GGA-PBEsol predicts that a neutral Ta-on-Ru antisite in TiTaRu2 [P4/mmm] (32-atom cell, from the pure elements) has a formation enthalpy of 0.36 eV.